First-principles data

1st intermediate of aq. Mo-O cleavage by H2SO4 (MoO2(OH)-OMoO2OH, cluster model for MoO3), 3 further explicit waters, etchant at 1 mol/L, its parts already together, a path on which the metal first binds the new group; at this point: with the bond whole and a new group other than water on the metal
functional: B3LYP-D4/C-PCM
Mo–O(leaving group) distance: 1.894 Å

gas-phase conversion of Mo(OH)3Cl to Mo(OH)4 via protonolysis by H2O with release of HCl
functional: ωB97X-D3(BJ)
r_Mo–O (new bond in product 1): 1.89 Å
MBO of the newly formed Mo–O bond in product 1: 0.96
Hirshfeld partial charge on the Mo atom of the first product: 0.87 e
distance between the newly bonded H and Cl atoms in the second product: 1.28 Å
Mayer's bond order for the new hydrogen-chlorine bond in the second-listed product: 0.99